Simulation summary

PET-OMat-S (machine-learned potential) run on tetragonal NbNi2In (space group P4/mmm) (remark: without LO-TO splitting) finished: ω_max(Γ) = 230 cm-1
GGA-PBEsol run on hexagonal LuFe6Ge3Si3 (space group P-6m2), uniaxial ε_[0001] = +2.4%, ε_⊥ = 0 finished: total magnetic moment per atom = 0.60 μB/atom
GGA-PBE run on orthorhombic NbW6 (space group Fmmm), uniaxial ε_[001] = +1%, ε_⊥ = 0 finished: average nearest-neighbor distance = 2.766 Å, minimum distance from W to its nearest neighbors = 2.763 Å, longest center-to-vertex distance in the W coordination polyhedron = 3.268 Å
r2SCAN+rVV10 run on GaP (space group P63/mmc), at 1.5 GPa finished: polycrystalline shear modulus in the Voigt-Reuss-Hill approximation = 24.20 GPa, isotropic Young's modulus in the Voigt–Reuss–Hill (VRH) scheme = 63.24 GPa, C11 = 229.8 GPa, C12 = 107.8 GPa, C13 = 5.09 GPa; vs lab value: GaP (F-43m) at ambient pressure: shear modulus = 56.5 GPa, Young's modulus = 140 GPa
rev-vdW-DF2 run on hexagonal CrPCl (space group P-6m2), under 4 GPa pressure finished: lattice parameter a = 3.392 Å, c lattice constant = 10.93 Å, mass per unit volume = 3.611 g/cm^3, average nearest-neighbor distance = 2.382 Å, minimum distance from P to its nearest neighbors = 2.266 Å, longest center-to-vertex distance in the P coordination polyhedron = 2.277 Å
LDA run on trigonal PbIn4Te7 (space group P-3m1) finished: density of states within about 0.4 eV of the Fermi energy = 0.359 states/eV per atom
GGA-PBEsol run on cubic manganese monotelluride (MnTe) (space group Fm-3m), collinear AFM, moments changing sign from one (001) plane to the next finished: mass per unit volume = 6.832 g/cm^3, average nearest-neighbor distance = 2.800 Å; vs lab value: MnTe (α, NiAs type, P63/mmc): density = 6.08 g/cm³ (293 K, X-ray unit cell volume)
SevenNet-0 (machine-learned potential) run on tetragonal BaCaNb2O6 (space group P4/mmm) finished: heat of formation = -2.74 eV per atom
GGA-PBEsol run on CaSc2Si2 (space group P4mm) finished: mean atomic volume = 29.0 Å3/atom
SevenNet-0 (machine-learned potential) run on tetragonal ordered Mg0.5Zn0.5Se (space group P-4m2) finished: mean atomic volume = 25.3 Å3/atom
GGA-PBE run on cubic Si3P4 (space group I-43d) finished: mean atomic volume = 18.8 Å3/atom
HSE run on monoclinic ordered Hf0.25Ti0.75O2 (space group C2/m), (001) in-plane biaxial strain of +1.2% finished: calculated E_g^dir = 3.348 eV
revTPSS run on In2GaPSb2 (space group I-4m2), -1% uniaxial strain along [001] finished: mean atomic volume = 29.7 Å3/atom
MACE-MPA-0+D3(BJ) (machine-learned potential) run on orthorhombic CaSc2TiO6 (space group Imm2) (remark: without LO-TO splitting) finished: ω_max(Γ) = 681 cm-1
r2SCAN+D3(BJ) run on SiPCl (space group P1), +1.6% uniaxial strain along [001], other dimensions held finished: reciprocal of the direction-averaged inverse hole effective mass = 0.414 m_0, strain energy E_s = 1.787 meV/atom, tension-positive uniaxial stress = 1.474 GPa
PET-OMat-S (machine-learned potential) run on trigonal CdGeNAs (space group P3m1) finished: polycrystalline shear modulus in the Voigt-Reuss-Hill approximation = 29.84 GPa, isotropic Young's modulus in the Voigt–Reuss–Hill (VRH) scheme = 77.77 GPa, C11 = 120.6 GPa, C12 = 49.39 GPa, C13 = 28.37 GPa, C33 = 138.7 GPa